Simulation summary

AlB2-type ScB2, substitutional Mg on the Sc site, 1 out of 8 by HSEsol => electronic DOS in a window of about ±0.4 eV centered on the Fermi energy 0.214 states/eV per atom
LaY2ScIn4 (space group R-3m), neutral Sc monovacancy, 32 atoms per supercell by r²SCAN+SOC => electronic DOS in a window of about ±0.4 eV centered on the Fermi energy 0.623 states/eV per atom
Co2FeSi (space group Fm-3m), Zn substituting for Fe, 1 in 8 by PBEsol+SOC => electronic DOS in a window of about ±0.4 eV centered on the Fermi energy 0.976 states/eV per atom, M_tot per cell 38.45 μB, largest local magnetic moment (spin contribution) 2.718 μB, largest single-atom μ_orb (magnitude) 0.074 μB
CrB-type NiB, substitutional O on the B site, 1 out of 12 by r²SCAN-L => electronic DOS in a window of about ±0.4 eV centered on the Fermi energy 0.382 states/eV per atom
La2AlSi2 (space group P4/mbm) by PBEsol => electronic DOS in a window of about ±0.4 eV centered on the Fermi energy 0.453 states/eV per atom
Hf2Ta3Nb3C8 (space group C2/m), substitutional N on the C site (next to 1 Hf, 2 Nb and 3 Ta), 6.25% N substitution by GAM => electronic DOS in a window of about ±0.4 eV centered on the Fermi energy 0.311 states/eV per atom
Ni2AuZn (space group P4/mmm) by HSE06 (remark: doubtful: the cell isn't fully relaxed) => electronic DOS in a window of about ±0.4 eV centered on the Fermi energy 0.367 states/eV per atom, near-E_F spin polarization -41.63 %, largest local magnetic moment (spin contribution) 0.571 μB
Y4Ir4Ga (space group C2/m), neutral Ir self-interstitial, 27 atoms per supercell by PBEsol => electronic DOS in a window of about ±0.4 eV centered on the Fermi energy 0.575 states/eV per atom